Calculated properties

## Ni₂Fe₇ in P3̄m1
r2SCAN meta-GGA results
real part of the dielectric function at 633 nm: -7.6
imaginary relative permittivity (2nk) at 633 nm: 19

## BaIn2Sn2 in I4/mmm
r2SCAN meta-GGA results
real part of the dielectric function at 633 nm: -1.1
imaginary relative permittivity (2nk) at 633 nm: 24

## Zn₄Au₂Pt in Cmmm
r2SCAN meta-GGA results
real part of the dielectric function at 633 nm: -15
imaginary relative permittivity (2nk) at 633 nm: 12

## Al₄InAg₃Ba₂ in P4̄m2
r2SCAN meta-GGA results
real part of the dielectric function at 633 nm: -7.1
imaginary relative permittivity (2nk) at 633 nm: 16

## Zn₅PtPd₂ in I4/mmm
r2SCAN meta-GGA results
real part of the dielectric function at 633 nm: -15
imaginary relative permittivity (2nk) at 633 nm: 8.5

## GaAu₅Sc₆ in Cmmm
r2SCAN meta-GGA results
real part of the dielectric function at 633 nm: -1.7
imaginary relative permittivity (2nk) at 633 nm: 9.6

## La₆SbSe₂S₃ in C2/m
r2SCAN+rVV10 results
real part of the dielectric function at 633 nm: 0.75
imaginary relative permittivity (2nk) at 633 nm: 2.8

## Ag₂TlCs₂Br₇ in I4/mmm
r2SCAN+rVV10 results
real part of the dielectric function at 633 nm: 0.18
imaginary relative permittivity (2nk) at 633 nm: 1.0

## Al₈Fe₄Ce in I4/mmm
r2SCAN meta-GGA results
real part of the dielectric function at 633 nm: 1.9
imaginary relative permittivity (2nk) at 633 nm: 23

## Ti2PdP2 in P63/mmc
r2SCAN meta-GGA results
real part of the dielectric function at 633 nm: 0.40
imaginary relative permittivity (2nk) at 633 nm: 18

## AgCu₂Sr in R3m
r2SCAN meta-GGA results
real part of the dielectric function at 633 nm: -8.2
imaginary relative permittivity (2nk) at 633 nm: 5.7

## Zn₆Pu₂Pa in R3̄m
r2SCAN meta-GGA results
real part of the dielectric function at 633 nm: -3.2
imaginary relative permittivity (2nk) at 633 nm: 32

## Bi₃PdSr₂ in Pmm2
r2SCAN+rVV10 results
real part of the dielectric function at 633 nm: -1.8
imaginary relative permittivity (2nk) at 633 nm: 16

## Pd₂Ba₃P₃ in Cmcm
r2SCAN+rVV10 results
real part of the dielectric function at 633 nm: 5.4
imaginary relative permittivity (2nk) at 633 nm: 7.6

## Rh₂Si in Pnma
r2SCAN meta-GGA results
real part of the dielectric function at 633 nm: -3.3
imaginary relative permittivity (2nk) at 633 nm: 22

## perovskite AlTi₃C
r2SCAN meta-GGA results
real part of the dielectric function at 633 nm: 19
imaginary relative permittivity (2nk) at 633 nm: 19

## LaCuAuSi2 in I-4m2
r2SCAN meta-GGA results
real part of the dielectric function at 633 nm: 4.4
imaginary relative permittivity (2nk) at 633 nm: 16

## Pt₂PdBa in R3̄m
r2SCAN meta-GGA results
real part of the dielectric function at 633 nm: 2.4
imaginary relative permittivity (2nk) at 633 nm: 28

## InPt₄Sc₂Si in Amm2
r2SCAN meta-GGA results
real part of the dielectric function at 633 nm: 5.1
imaginary relative permittivity (2nk) at 633 nm: 18

## AlZr₂Sc₃ in Cmmm
r2SCAN meta-GGA results
real part of the dielectric function at 633 nm: -6.9
imaginary relative permittivity (2nk) at 633 nm: 21

## Ga₂Ir₂Sc in P4/mbm
r2SCAN meta-GGA results
real part of the dielectric function at 633 nm: -2.4
imaginary relative permittivity (2nk) at 633 nm: 14

## Zn₂MgSrGe₂ in P3̄m1
r2SCAN meta-GGA results
real part of the dielectric function at 633 nm: 19
imaginary relative permittivity (2nk) at 633 nm: 22

## InAuCa₄ in P2₁/m
r2SCAN meta-GGA results
real part of the dielectric function at 633 nm: -7.7
imaginary relative permittivity (2nk) at 633 nm: 12

## HfY₂N₃ in Immm
r2SCAN meta-GGA results
real part of the dielectric function at 633 nm: -1.2
imaginary relative permittivity (2nk) at 633 nm: 0.71

## Al₂Pt₅Sr in Immm
r2SCAN meta-GGA results
real part of the dielectric function at 633 nm: 1.6
imaginary relative permittivity (2nk) at 633 nm: 24

## Ca6Ag5Bi in Immm
r2SCAN meta-GGA results
real part of the dielectric function at 633 nm: -4.5
imaginary relative permittivity (2nk) at 633 nm: 12

## ordered SrZn₂Sn₀.₅Ge₁.₅ in P4̄m2
r2SCAN meta-GGA results
real part of the dielectric function at 633 nm: 11
imaginary relative permittivity (2nk) at 633 nm: 20

## ordered Pd₂Sb₀.₅As₀.₅ in Cmc2₁
r2SCAN meta-GGA results
real part of the dielectric function at 633 nm: -5.5
imaginary relative permittivity (2nk) at 633 nm: 19

## ZrRh6Ga5 in Cmmm
r2SCAN meta-GGA results
real part of the dielectric function at 633 nm: 7.9
imaginary relative permittivity (2nk) at 633 nm: 17

## ordered Ba₀.₅Sr₀.₅Zn₂ in Immm
r2SCAN meta-GGA results
real part of the dielectric function at 633 nm: -11
imaginary relative permittivity (2nk) at 633 nm: 7.9

## PtRhSi in F4̄3m
r2SCAN meta-GGA results
real part of the dielectric function at 633 nm: -3.9
imaginary relative permittivity (2nk) at 633 nm: 20

## Al₄Rh₂LaSr in Amm2
r2SCAN meta-GGA results
real part of the dielectric function at 633 nm: -2.6
imaginary relative permittivity (2nk) at 633 nm: 11